ZnInGa2Sn in I4mm, no. 107 by r2SCAN => crystallographic density D_x 6.59 g/cm3, cohesive energy (E_coh) 2.46 eV/atom, electronic density of states at the Fermi level N(E_F) 0.331 per eV per atom
TlAlO2 in R-3c by r2SCAN => average electron effective mass 0.63 mₑ
BaCdTe2 in Pnma, no. 62 by r2SCAN+rVV10 => net spin moment 0.0 μB/atom
RbCu2S2 in I4/mmm by PBEsol => room-temperature resistivity 44 μΩ·cm
CdSb2S3Br2 in P-3m1, no. 164 by r2SCAN+rVV10 => average electron effective mass 0.26 mₑ
ZrGeTe4 in Cmc2_1, no. 36 by r2SCAN+rVV10 => static ε_r 17
Ba4Sb2O in I4mm, no. 107 by r2SCAN+rVV10 (remark: without LO-TO splitting) => ω_max(Γ) 216 cm-1
BiAuTe3 in R3m, no. 160 by optB86b-vdW => ΔE_f -0.1 eV/atom
Ta5Se2 in I4/mmm, no. 139 by r2SCAN, from the Fermi surface => mean plasma frequency 3.74 eV
Zr4CN3 in R-3m, no. 166 by r2SCAN => solar absorptance α_s (flat surface) 25 %, quasi-static Q_LSPR (−ε_1/ε_2) at 800 nm 6.29, reflectance at 800 nm 94 %, visible light transmittance of a film 10 nm thick 77 %, reflectivity difference ΔR between polarisations at λ = 800 nm 3 points, intermediate principal plasma energy normalized to the largest 1
Ca2(CN2)F2 in P2_1/m, no. 11 by PBE0 => computed band gap E_g 5.8 eV
BaCu in P6_3/mmc, no. 194, compare: elements by PBEsol => PBEsol equilibrium volume 33.46 Å3/atom, PBEsol formation energy -0.035 eV/atom
Na3In4Te8 in P422, no. 89 by r2SCAN+rVV10 => crystallographic density D_x 5.32 g/cm3, E_hull (compound itself excluded from the hull) 48 meV atom⁻¹, cohesive energy (E_coh) 2.87 eV/atom, electronic density of states at the Fermi level N(E_F) 0.34 per eV per atom
BaPt2B2 in Cmcm, no. 63 by r2SCAN, from the optical spectrum => intraband plasma energy ħω_p 2.20 eV
KCu4Se4 in Fm-3 by r2SCAN+rVV10 => cell volume per atom 22 Å3/atom
alpha-vanadium pentoxide by r2SCAN => crystallographic density D_x 3.39 g/cm3, E_hull (compound itself excluded from the hull) 9 meV atom⁻¹, cohesive energy (E_coh) 5.83 eV/atom; vs expt.: density = 3.35 g/cm³ (298 K), cohesive energy = 5.6292 eV per atom (0 K)